SrMn$_2$BiO$_6$ [I4mm], -2.4% [100] uniaxial strain by r2SCAN -> c 7.855 angstrom, crystal density 7.277 g/cm^3, nearest-neighbor distance averaged over all atoms 2.023 angstrom, shortest Sr nearest-neighbour distance 2.666 angstrom, longest Sr–neighbour distance in the first coordination sphere 2.820 angstrom, mean strain normal to the load axis 0.638 %
Ni2AsSb [P-6m2], +1.5% uniaxial strain along [11-20] by PBEsol -> c 5.000 angstrom, crystal density 8.434 g/cm^3, nearest-neighbor distance averaged over all atoms 2.452 angstrom, shortest As nearest-neighbour distance 2.480 angstrom, longest As–neighbour distance in the first coordination sphere 2.494 angstrom, mean strain normal to the load axis -0.511 %
BiTaTe$_4$ [P$\bar{6}$m2], -2.25% [11$\bar{2}$0] uniaxial strain by rev-vdW-DF2 -> c 14.76 angstrom, crystal density 8.402 g/cm^3, nearest-neighbor distance averaged over all atoms 2.971 angstrom, shortest Bi nearest-neighbour distance 3.133 angstrom, longest Bi–neighbour distance in the first coordination sphere 3.157 angstrom, mean strain normal to the load axis 0.568 %
β-Si3N4 [P63/m], +2% biaxial strain in the (10-10) plane by PBE -> c 2.984 angstrom, crystal density 3.055 g/cm^3, nearest-neighbor distance averaged over all atoms 1.752 angstrom, shortest Si nearest-neighbour distance 1.745 angstrom, longest Si–neighbour distance in the first coordination sphere 1.773 angstrom, (10$\bar{1}$0) out-of-plane strain -1.415 %; vs measured: unstrained Si3N4 (β, P63/m): a = 7.607, c = 2.911 Å (ceramic, sintered with BeO and MgO additions, X-ray diffraction), density 3190 kg/m³ (theoretical pore-free density)
AsF$_5$ [I4/m], +1% (001) biaxial strain by rev-vdW-DF2 -> c 3.873 angstrom, crystal density 3.441 g/cm^3, longest F–neighbour distance in the first coordination sphere 1.936 angstrom, (001) out-of-plane strain -0.066 %
Al4HfZrC5 [R3m], -0.75% uniaxial strain along [11-20] by PBE -> c 41.10 angstrom, crystal density 5.517 g/cm^3, nearest-neighbor distance averaged over all atoms 2.088 angstrom, shortest C nearest-neighbour distance 1.949 angstrom, longest C–neighbour distance in the first coordination sphere 2.389 angstrom, mean strain normal to the load axis 0.166 %
FeCo$_3$Ni$_3$Ge [P4mm], -3.6% [100] uniaxial strain by PBEsol -> c 7.067 angstrom, crystal density 9.363 g/cm^3, nearest-neighbor distance averaged over all atoms 2.428 angstrom, shortest Ge nearest-neighbour distance 2.459 angstrom, longest Ge–neighbour distance in the first coordination sphere 2.542 angstrom, mean strain normal to the load axis 1.523 %
Sr$_2$SnTiO$_6$ [I4/m], -0.5% (100) biaxial strain by PBEsol -> c 7.989 angstrom, crystal density 5.842 g/cm^3, nearest-neighbor distance averaged over all atoms 2.086 angstrom, shortest Ti nearest-neighbour distance 1.948 angstrom, longest Ti–neighbour distance in the first coordination sphere 1.954 angstrom, (100) out-of-plane strain 0.375 %
SbGaN$_2$ [P3m1] by PBE (remark: doubtful) -> c 7.370 angstrom
SiC [P3m1], -2.4% biaxial strain in the (10-10) plane by PBEsol -> c 12.29 angstrom, crystal density 3.352 g/cm^3, nearest-neighbor distance averaged over all atoms 1.855 angstrom, shortest C nearest-neighbour distance 1.853 angstrom, longest C–neighbour distance in the first coordination sphere 1.877 angstrom, (10$\bar{1}$0) out-of-plane strain 0.905 %; vs measured: unstrained SiC (6H, P63mc): density 3.22 g/cm³ (ceramic, hot pressed, 92% 6H with minor other polytypes, minimal porosity)
Cs$_6$AuCuO$_2$ [P$\bar{6}$m2], +1% (0001) biaxial strain by PBEsol (remark: doubtful) -> c 6.950 angstrom, (0001) out-of-plane strain -0.198 %
CdZnCl$_4$ [I$\bar{4}$], -1.5% (100) biaxial strain by PBEsol -> c 10.38 angstrom, crystal density 3.224 g/cm^3, nearest-neighbor distance averaged over all atoms 2.297 angstrom, shortest Zn nearest-neighbour distance 2.262 angstrom, longest Zn–neighbour distance in the first coordination sphere 2.263 angstrom